Within DFT (r2SCAN), GaB2P3 (P3m1) (-1.6% biaxial strain in the (0001) plane) (remark: without LO-TO splitting) is found to have a highest Γ-point phonon frequency of 768 cm⁻¹. As₄B₄GaSb (Imm2, orthorhombic) was studied in PET-MAD-S 1.6 (machine-learned potential) (remark: without LO-TO splitting), where its highest Γ-point phonon frequency equals 682 cm⁻¹. Within GFN1-xTB (tight binding), B₂NP (Pmn2₁, orthorhombic) (remark: without LO-TO splitting) is found to have a highest Γ-point phonon frequency of 962 cm⁻¹. CTaZr (R3m, rhombohedral) was studied in SevenNet-l3i5 (machine-learned potential) (remark: without LO-TO splitting), where its highest Γ-point phonon frequency equals 548 cm⁻¹. ordered Cd₀.₂Hg₀.₈S₀.₂Te₀.₈ (Imm2, orthorhombic) was studied in PET-OMat-S (machine-learned potential) (remark: without LO-TO splitting), where its highest Γ-point phonon frequency equals 208 cm⁻¹. Within DFT (r2SCAN), TiCu2Al (Fm-3m) (remark: without LO-TO splitting) is found to have a highest Γ-point phonon frequency of 298 cm⁻¹. La₄O (Pm3̄m, cubic) ((110) plane strained biaxially by -0.8%) was studied in HISS (remark: without LO-TO splitting), where its highest Γ-point phonon frequency equals 242 cm⁻¹. Within PET-MAD-S 1.6 (machine-learned potential), As₄BeHgSn₂ (I4̄2m, tetragonal) (remark: without LO-TO splitting) is found to have a highest Γ-point phonon frequency of 488 cm⁻¹. ordered Zn₀.₅Hg₀.₅Se₀.₂₅Te₀.₇₅ (P3m1, trigonal) ((101̄0) plane strained biaxially by -1.6%) was studied in DFT (PBEsol) (remark: without LO-TO splitting), where its highest Γ-point phonon frequency equals 192 cm⁻¹. Within hybrid DFT (HSE06), Au₃PbSr₂ (R3̄m, rhombohedral) (remark: without LO-TO splitting) is found to have a highest Γ-point phonon frequency of 132 cm⁻¹. trigold nitride (Au₃N) (Pm3̄m, cubic) was studied in rev-vdW-DF2 (remark: without LO-TO splitting), where its highest Γ-point phonon frequency equals 441 cm⁻¹. Within SG4, NaAlSe2S (Cm) (remark: without LO-TO splitting) is found to have a highest Γ-point phonon frequency of 431 cm⁻¹.